| Formula | Case | Theory | Remark | Work function with the adsorbate [eV] |
|---|---|---|---|---|
| adsorbate-free Ir(111) | reacted Br2 (split into 2 × Br (on Ir)), adsorption density 0.98 nm⁻² | r2SCAN on r2SCAN+rVV10 geometries | other products may be lower | 4.96 |